DFT results

CH₃CH* + O* → CH₂CH* + OH* step on the (111) surface of Ir / rev-vdW-DF2 / C-H distance in the transition state (breaking bond) 1.43 Å / H-O distance in the transition state (forming bond) 1.21 Å / magnitude of the transition state's imaginary frequency (rigid slab) 1191 cm-1 / net Bader charge on the adsorbate in the transition state -0.63 e / zero-point correction to the forward barrier -0.12 eV
reaction Ru(EtCp)(dmpd)* → Ru(CH3C(CH)CHC(CH2)CH3)(EtCp)* + H* on Ru(0001) precovered with 7.5 NH per nm², 1.59 nm² cell, dmpd: 2,4-dimethylpentadienyl / rev-vdW-DF2 / C-H distance in the transition state (breaking bond) 1.56 Å / magnitude of the transition state's imaginary frequency (rigid slab) 1017 cm-1 / net Bader charge on the adsorbate in the transition state -0.24 e / zero-point correction to the forward barrier -0.22 eV
reaction Mo(PhEt)2* + O* → Mo(cyclo[C(CHCH3)CHCHCHCHCH])(PhEt)* + OH* on Mo(110) precovered with 4.6 O per nm², 1.75 nm² cell, PhEt: ethylbenzene / rev-vdW-DF2 / C-H distance in the transition state (breaking bond) 1.50 Å / H-O distance in the transition state (forming bond) 1.20 Å / magnitude of the transition state's imaginary frequency (rigid slab) 1245 cm-1 / net Bader charge on the adsorbate in the transition state -1.57 e / zero-point correction to the forward barrier -0.18 eV
cyclo[C(CH)CHCHCHCH]* + O* → cyclo[C(C)CHCHCHCH]* + OH* on Rh(211) / rev-vdW-DF2 / C-H distance in the transition state (breaking bond) 1.38 Å / H-O distance in the transition state (forming bond) 1.26 Å / magnitude of the transition state's imaginary frequency (rigid slab) 1514 cm-1 / net Bader charge on the adsorbate in the transition state -0.97 e / zero-point correction to the forward barrier -0.13 eV
the reaction CH3C(C)CH3* → CH3C(C)CH2* + H* on Si-terminated TaSi2(10-12) / rev-vdW-DF2 / C-H distance in the transition state (breaking bond) 1.68 Å / magnitude of the transition state's imaginary frequency (rigid slab) 778 cm-1 / net Bader charge on the adsorbate in the transition state -1.89 e / zero-point correction to the forward barrier -0.18 eV